First-principles data

Calculations on an individual niobium adatom on the surface of monolayer 1T-HfS<sub>2</sub> (not reacted with the substrate) with GGA-PBEsol (remark: the same calculation in r2SCAN+rVV10 missed its lab check; the program warned about an electronic state) yield an E<sub>bind</sub> vs. free atom (> 0 if bound) of 5.79 eV. With rev-vdW-DF2, we obtain for a single Ru adatom on bare rutile TiO2(110) (not reacted with the substrate) (remark: the same calculation in r2SCAN+rVV10 missed its lab check; the intact adatom is only metastable; depends on the slab's thickness) an E<sub>bind</sub> vs. free atom (> 0 if bound) of 3.08 eV.